DFT results

At the r²SCAN+rVV10 level, the AuGeTe(100) surface in P2_13 shows a surface energy of 0.53 J m-2.
According to DFT (r2SCAN), the Ca16CrO32Si7(111) surface in P1 has a surface energy of 0.95 J m-2.
At the r²SCAN+U+rVV10 level, the Nb2NiO6(100) surface in P4_2/mnm shows a surface energy of 1.34 J m-2.
According to DFT-PBEsol, the (21-30) surface plane of kotulskite (PdTe) in P6_3/mmc has a surface energy of 0.63 J m-2.
At the DFT (r2SCAN) level, the BiO4Te(11-1) surface in Cc (remark: may be polar) shows a surface energy of 0.75 J m-2.
At the DFT-PBEsol level, the (111) surface of HoIn in Pm-3m shows a surface energy of 1.18 J m-2.
At the r²SCAN+rVV10 level, the STi(11-20) surface in P-6m2 shows a surface energy of 2.05 J m-2.
According to DFT (r2SCAN), the (10-11) surface of Nb5W3 in R-3m has a surface energy of 3.04 J m-2.
According to DFT (r2SCAN), the FeMn3(101) surface in P1 has a surface energy of 1.86 J m-2.
At the DFT (r2SCAN) level, the (100) surface of MnGa2 in P4/mmm shows a surface energy of 1.17 J m-2.
At the DFT (r2SCAN) level, the CrCs12F28Ir3(110) surface in Immm (remark: perhaps lowered by a distortion) shows a surface energy of 0.25 J m-2.
At the r²SCAN+rVV10 level, the Au7Hg(111) surface in Fm-3m shows a surface energy of 1.08 J m-2.